Simulation summary

formula, space group, case, theory, remark, result
scheelite scandium orthovanadate, -, "Te_V center, sublattice concentration 1/4", DFT-r2SCAN, -, lattice constant c 10.52 Å; mean distance from the doped site to its 4 nearest neighbours 1.882 Å; change in volume per atom 0.561 %
Pb4Sn2SeTe5, "P3m1, trigonal", "Sb_Sn center (next to 3 Se and 3 Te), sublattice concentration 1/6", DFT-r2SCAN, doubtful, lattice constant c 22.51 Å
6R-tantalum(IV) selenide, -, "Cd_Ta center (site 1 of 2), sublattice concentration 1/8", r2SCAN+rVV10, doubtful, lattice constant c 38.02 Å
α-quartz germanium oxide, -, "Pt_Ge center, sublattice concentration 1/9", DFT-HSE06, -, lattice constant c 5.887 Å; mean distance from the doped site to its 4 nearest neighbours 1.915 Å; change in volume per atom 0.934 %